Simulation summary

the gas-phase dissociative electron attachment e⁻ + WCp2H → WCp2⁻ + H was studied in B2GP-PLYP-D3(BJ)//ωB97X-D3(BJ) (remark: not checked against measurements), where its thermochemical reaction threshold ΔE(0 K) equals 2.49 eV.
Within r2SCAN+rVV10//rev-vdW-DF2, CH2C(C)CH adsorbed on Si-terminated t-MoSi2(112) (remark: the same calculation in rev-vdW-DF2 missed its lab check; the surface itself rearranges) is found to have a formation energy (reference species: CH4(g), H2(g)) of 4.62 eV.
Within r2SCAN+rVV10, a wurtzite Al0.67Sc0.33N(0001) capacitor with short-circuited Ta(111) electrodes (8 cation planes thick, ordered alloy with zigzag chains of the rarer cation, bcc Ta strained to fit the film, single domain, planes counted from the interface that the polarization points away from) (remark: not checked against measurements; the electrode is strained by up to 5.3%; an electrode reconstructed; an interface reacted) is found to have a layer-resolved density of states at EF for cation layer 1 of 0.035 per eV per cation, a layer-resolved density of states at EF for cation layer 2 of 0.0037 per eV per cation, a layer-resolved density of states at EF for cation layer 3 of 0.00067 per eV per cation, a layer-resolved density of states at EF for cation layer 4 of 0.00014 per eV per cation, a layer-resolved density of states at EF for cation layer 5 of 0.00041 per eV per cation and a layer-resolved density of states at EF for cation layer 6 of 0.0019 per eV per cation.
An In atom (bonded to 4 O; to 5 O without the defect; 2.88 Å from the defect) at an O vacancy (charge 0; the missing O was bonded to 3 In and 1 Zn; nearest metals In at 1.7 Å, Zn at 2.0 Å, In at 2.5 Å, In at 2.9 Å and In at 2.9 Å) in amorphous InGaZnO4 with a low mass density of 5.53 g cm⁻³ was studied in LAK on r2SCAN geometries (remark: such values missed their lab check, which had only other elements; a learned potential made the glass; the sign means little, as η is near 1), where its ¹¹⁵In quadrupolar coupling constant C_Q equals -213 MHz.
the reaction CH2C(O)CHC(CH)O* + O* → CH2C(O)CHC(C)O* + OH* on Co(0001) was studied in r2SCAN+rVV10//rev-vdW-DF2 (remark: not checked against measurements; its magnetic state may differ from rev-vdW-DF2's), where its ΔE_rxn (species adsorbed separately) equals 0.37 eV.
Within GGA-PBEsol, W self-diffusion along the Σ13 (431)[-111] symmetric tilt grain boundary in bcc W (remark: the same calculation in r2SCAN missed its lab check) is found to have an Em(V_W) along [-111] of 0.98 eV, an Em(V_W) along [2-57] of 0.98 eV, a diffusion barrier of the W self-interstitial along [-111] of 0.65 eV and a diffusion barrier of the W self-interstitial along [2-57] of 0.65 eV.
Within harmonic transition-state theory on r2SCAN+rVV10//rev-vdW-DF2, the elementary step Al(CH3CH(CH2)CH3)3Cl* → Al(CH3CH(CH2)CH3)3* + Cl* on the Al termination of θ-CuAl2(001) (remark: the same calculation in rev-vdW-DF2 missed its lab check on barriers; no saddle was found on the path) is found to have a log10(k1/s⁻¹), forward step, T = 200 °C of 8.4, a log10(k1/s⁻¹), forward step, T = 300 °C of 9.5, a log10(k1/s⁻¹), forward step, T = 400 °C of 10.3 and a log10 of the site-normalized backward rate constant in s⁻¹ at unit coverages, 300 °C of 9.4.
Within r2SCAN+rVV10, Al adsorbed on free-standing single-layer InSe (remark: depends on the cell's size; the same atoms are lower as another defect; such values missed their lab check) is found to have a (0/-1) level relative to the valence band maximum of 2.07 eV, a (0/-1) level's depth below the conduction band minimum of 0.00 eV and a charge-state transition energy E(0/-1) on the absolute vacuum scale of -4.20 eV.